Formula  Case  Method  Remark  Result
clean (111) facet of Rh  reaction Hf(NMe2)4 → Hf(NMe2)3* + NMe2* (Hf(NMe2)4 = tetrakis(dimethylamido)hafnium), cell footprint 0.99 nm²  RPBE//r2SCAN+rVV10  r2SCAN+rVV10 missed its lab check on barriers; crowded by its periodic images; its electronic state is in doubt; r2SCAN+rVV10's magnetism here may be an artefact  activation barrier (from the adsorbed state) 0.79 eV; transition-state energy (relative to the separated reactants) 1.12 eV
clean (111) facet of Pt  reaction C5H4N* + H2O → pyridine + OH* at a full inhibitor layer of pyridine (bound by pyridine → C5H4N* + ½ H2; 4.2 per nm²), cell footprint 1.67 nm²  rev-vdW-DF2//r2SCAN+rVV10  r2SCAN+rVV10 missed its lab check on layers' densities and losses  activation barrier (from the adsorbed state) 1.66 eV; transition-state energy (relative to the separated reactants) 1.41 eV; reaction energy (from the separated reactants to the adsorbed products) 0.96 eV; reaction energy (from the separated reactants to the separated products) 1.46 eV; desorption energy of the gaseous product 0.50 eV
disordered RuO2 layer on Ru(0001), with 3.8 OH per nm² (a model of ruthenium's native oxide)  reaction C5H7O2* + H2 → Hacac + H* at a full inhibitor layer of acetylacetone (enol) (bound by Hacac + OH* → C5H7O2* + H2O; 2.5 per nm²), 1.57 nm² cell  r2SCAN+rVV10  this method missed its lab check on layers' densities and losses; one patch of a glass that a learned potential made  activation barrier (from the adsorbed state) 1.40 eV; transition-state energy (relative to the separated reactants) 1.30 eV; reaction energy (from the separated reactants to the adsorbed products) 0.30 eV; reaction energy (from the separated reactants to the separated products) 2.04 eV; reaction energy (from the separated reactants to the separated products, with the surface annealed) 1.35 eV; desorption energy of the gaseous product 1.74 eV
non-crystalline Al₂O₃ with 7.2 surface OH groups per square nanometer  reaction MoCl5 → MoCl4* + Cl* at a full inhibitor layer of FC6H4NH2 (bound by FC6H4NH2 + OH* → C6H5NF* + H2O; 3.6 per nm²), cell footprint 1.11 nm²  rev-vdW-DF2//r2SCAN+rVV10  not checked against measurements; an unconfirmed saddle; one patch of a glass that a learned potential made; the adsorbed precursor is ionized, so this holds only at about one per cell; the slab has a lower form  activation barrier (from the adsorbed state) 1.28 eV
bare Co(0001)  reaction CoCp(CO)2 → Co(CO)2* + C5H5* (CoCp(CO)2 = dicarbonyl(cyclopentadienyl)cobalt), 0.84 nm² cell  optB88-vdW//r2SCAN+rVV10  r2SCAN+rVV10 missed its lab check on barriers; a higher saddle may lie on the way; a lower path may exist; a structure isn't fully relaxed; an unconfirmed saddle; other bonds change too  activation barrier (from the adsorbed state) 0.37 eV; transition-state energy (relative to the separated reactants) -2.08 eV; largest barrier from a minimum on the path itself 0.03 eV
GaN(0001) with a mixed 3:1 OH:H₂O termination, one group on every top Ga atom  reaction Ru(tmm)(CO)3 → Ru(tmm)(CO)2* + CO (Ru(tmm)(CO)3 = tricarbonyl(trimethylenemethane)ruthenium), cell footprint 1.05 nm²  optB88-vdW//r2SCAN+rVV10  r2SCAN+rVV10 missed its lab check on barriers; the polar slab has an unscreened field; the slab has a lower form  activation barrier (from the adsorbed state) 1.61 eV; transition-state energy (relative to the separated reactants) 1.00 eV
1 ML H(fcc)/Ru(0001)  reaction Ru(tmm)(CO)3 → C7H5O3Ru* + H* (by C-H scission; Ru(tmm)(CO)3 = tricarbonyl(trimethylenemethane)ruthenium), cell footprint 1.01 nm²  RPBE//r2SCAN+rVV10  r2SCAN+rVV10 missed its lab check on barriers  activation barrier (from the adsorbed state) 2.60 eV; transition-state energy (relative to the separated reactants) 2.89 eV
dimerized Si(100)-(2×1) slab bearing one OH per dimer along one side of the row and one H per dimer along the other  reaction O-[C3H9Si]* + MoCl5 → O-MoCl4* + [C3H9Si]Cl at a full inhibitor layer of (dimethylamino)trimethylsilane (bound by SiMe3(NMe2) + H* → SiC3H9* + C2H7N; 3.4 per nm²), less one molecule per cell,, cell footprint 1.18 nm²  optB88-vdW//r2SCAN+rVV10  not checked against measurements; an electron may have moved between the precursor and the surface; an unconfirmed saddle; its electronic state is in doubt  activation barrier (from the adsorbed state) 2.12 eV
wurtzite CoO(0001) with 5.7 bridging OH per nm² (a model of cobalt's native oxide), carrying the product of MoO2Cl2 → MoO2Cl* + Cl*  reaction MoO2Cl* + H2 → MoHOCl(OH)*, cell footprint 1.40 nm²  optB88-vdW//r2SCAN+rVV10  not checked against measurements; other bonds change too; this method nearly closes the oxide's gap  activation barrier (from the adsorbed state) 1.57 eV; transition-state energy (relative to the separated reactants) 1.49 eV; reaction energy (from the separated reactants to the adsorbed products) 0.25 eV
aminated monoclinic HfO2(001), with 3.8 bridging NH2 and 3.8 bridging OH per nm²  reaction MoF6 → MoF5* + F*, 1.06 nm² cell  rev-vdW-DF2//r2SCAN+rVV10  r2SCAN+rVV10 missed its lab check on barriers; includes a surface proton's move; other bonds change too; the slab has a lower form  activation barrier (from the adsorbed state) 0.28 eV
bare TiN(100) slab  reaction Ru(EtCp)2 → C14H17Ru* + H* (by C-H scission, on the surface's metal atoms; Ru(EtCp)2 = bis(ethylcyclopentadienyl)ruthenium) at a full inhibitor layer of octylphosphonic acid (bound by OctPO3H2 → PC8H18O3* + ½ H2; 5.0 per nm²), cell footprint 1.78 nm²  rev-vdW-DF2//r2SCAN+rVV10  not checked against measurements; from a constrained structure, not a true saddle; its electronic state is in doubt  activation barrier (from the adsorbed state) 3.65 eV
clean (110) facet of Mo  reaction C12H28NSi* → CH2* + C11H26NSi* at a full inhibitor layer of (dimethylamino)dimethyl(octyl)silane (bound by SiMe2(nOct)(NMe2) → SiC12H28N* + ½ H2; 2.6 per nm²), cell footprint 1.54 nm²  optB88-vdW//r2SCAN+rVV10  r2SCAN+rVV10 missed its lab check on layers' densities and losses; an unconfirmed saddle  activation barrier 0.87 eV
bare β-Mo2N(001)  reaction Hf(NMe2)4 → Hf(NMe2)3* + NMe2* (Hf(NMe2)4 = tetrakis(dimethylamido)hafnium), cell footprint 1.44 nm²  optB88-vdW//r2SCAN+rVV10  r2SCAN+rVV10 missed its lab check on barriers; its electronic state is in doubt; r2SCAN+rVV10's magnetism here may be an artefact; the saddle may be that of another motion; the slab has a lower form  activation barrier (from the adsorbed state) 0.73 eV; transition-state energy (relative to the separated reactants) -2.89 eV
methylated amorphous SiO2 (a model of SiOCH), with 2.8 Si-CH3 and 1.4 OH per nm², carrying the product of O-H* + CoCp2 → O-Co(C5H5)* + CpH  reaction Co(C5H5)* + H2 → CoH(C5H5)* + H* (with that H on an atom that held the fragment), cell footprint 1.45 nm²  rev-vdW-DF2//r2SCAN+rVV10  not checked against measurements; a spin crossing wasn't calculated; one patch of a glass that a learned potential made; the precursor's own reaction is doubtful; the slab may have a lower form  activation barrier (from the adsorbed state) 0.82 eV; transition-state energy (relative to the separated reactants) 0.09 eV
amorphous Si3N4 with 4.3 NH2 and 4.3 NH per nm²  reaction N-H* + Ru(EtCp)2 → N-Ru(EtCp)* + EtCpH (Ru(EtCp)2 = bis(ethylcyclopentadienyl)ruthenium) at a full inhibitor layer of 1,2-ethanedithiol (bound by ethanedithiol + NH2* → C2H5S2* + NH3; 3.4 per nm²), 1.16 nm² cell  HSE06-D3(BJ)//r2SCAN+rVV10  not checked against measurements; an unconfirmed saddle; crowded by its periodic images; its edge-sharing tetrahedra may be unusually reactive; one patch of a glass that a learned potential made; the reference layer relaxed to a lower form; the slab has a lower form  activation barrier (from the adsorbed state) 3.73 eV
wurtzite-phase ZnO(0001) hydroxylated to a coverage of 5.6 bridge-bonded OH per nm²  reaction [C6H6N]* + MoCl5 → Cl* + [C6H6N]MoCl4 at a full inhibitor layer of aniline (bound by aniline + OH* → C6H6N* + H2O; 4.9 per nm²), less one molecule per cell,, cell footprint 1.44 nm²  optB88-vdW//r2SCAN+rVV10  not checked against measurements; from a constrained structure, not a true saddle; the adsorbed precursor is ionized, so this holds only at about one per cell; the polar slab has an unscreened field; the reference layer relaxed to a lower form  activation barrier (from the adsorbed state) 1.70 eV
hydroxylated rutile SnO₂(110) surface, terminal OH density 4.7 nm⁻² and bridging OH density 4.7 nm⁻²  reaction O-H* + Ru(tmm)(CO)3 → O-Ru(CO)3(tmm·H)* (Ru(tmm)(CO)3 = tricarbonyl(trimethylenemethane)ruthenium), cell footprint 1.29 nm²  HSE06-D3(BJ)//r2SCAN+rVV10  r2SCAN+rVV10 missed its lab check on barriers; a lower path may exist; other bonds change too; sensitive to the slab's thickness  activation barrier (from the adsorbed state) 1.25 eV; transition-state energy (relative to the separated reactants) 0.65 eV
clean (110) facet of W  reaction C4H9S* + H2O → BuSH + OH* at a full inhibitor layer of butanethiol (bound by BuSH → C4H9S* + ½ H2; 6.1 per nm²), cell footprint 1.48 nm²  rev-vdW-DF2//r2SCAN+rVV10  r2SCAN+rVV10 missed its lab check on layers' densities and losses; includes a rearrangement of the surface  activation barrier (from the adsorbed state) 0.44 eV
Ge(100)-(2×1) with H-Ge-Ge-H surface dimers (one H per dimer atom)  reaction Ge-H* + Si2H6 → Ge-SiH2(SiH3)* + H2, cell footprint 1.28 nm²  optB88-vdW//r2SCAN+rVV10  r2SCAN+rVV10 missed its lab check on barriers; other bonds change too  activation barrier (from the adsorbed state) 1.55 eV; transition-state energy (relative to the separated reactants) 1.09 eV
amorphous Ta2O5 with 4.7 OH per nm², carrying the product of Ru(chd)(CO)3 → Ru(chd)(CO)2* + CO  reaction Ru(chd)(CO)2* + H2 → Ru(chd)(CO)(H2)* + CO, 1.27 nm² cell  r2SCAN+rVV10  not checked against measurements; one patch of a glass that a learned potential made; the ligand could probably leave far faster unaided; the precursor's own reaction is doubtful; the slab has a lower form  activation barrier (from the adsorbed state) 1.77 eV; transition-state energy (relative to the separated reactants) 1.67 eV
θ-TaN(0001), with a full layer of NH in the places of the next N  reaction N-H* + Hf(NMe2)4 → N-Hf(NMe2)3* + HNMe2 (Hf(NMe2)4 = tetrakis(dimethylamido)hafnium), 0.89 nm² cell  RPBE//r2SCAN+rVV10  r2SCAN+rVV10 missed its lab check on barriers; a structure isn't fully relaxed; crowded by its periodic images; its electronic state is in doubt  activation barrier (from the adsorbed state) 2.61 eV
amorphous MoO3 with 4.1 OH per nm² (a model of molybdenum's native oxide), carrying the product of Ru(dmbd)(CO)3 → Ru(dmbd)(CO)2* + CO  reaction Ru(dmbd)(CO)2* + H2 → RuH(dmbd)(CO)2* + H* (with that H on an atom that held the fragment), 1.46 nm² cell  HSE06-D3(BJ)//r2SCAN+rVV10  not checked against measurements; from a constrained structure, not a true saddle; its electronic state is in doubt; one patch of a glass that a learned potential made; the adsorbed and transition states count from slightly different forms of the surface; the precursor's own reaction is doubtful; the reference surface relaxed to a lower form  activation barrier (from the adsorbed state) 0.80 eV
bare NiAl(110) slab  reaction MoOCl4 → MoCl4* + O*, cell footprint 0.92 nm²  RPBE//r2SCAN+rVV10  r2SCAN+rVV10 missed its lab check on barriers; a higher saddle may lie on the way  activation barrier (from the adsorbed state) 0.49 eV; transition-state energy (relative to the separated reactants) -0.70 eV
(0001)-oriented 4H-SiC whose topmost Si atoms each carry one chemisorbed H  reaction Si-H* + HfCp(NMe2)3 → Si-Hf(C5H5)(NMe2)2* + HNMe2 (HfCp(NMe2)3 = (cyclopentadienyl)tris(dimethylamido)hafnium), cell footprint 0.98 nm²  optB88-vdW//r2SCAN+rVV10  r2SCAN+rVV10 missed its lab check on barriers; from a constrained structure, not a true saddle; on the hexagonally stacked one of this polytype's two terraces  activation barrier (from the adsorbed state) 1.75 eV; transition-state energy (relative to the separated reactants) 0.92 eV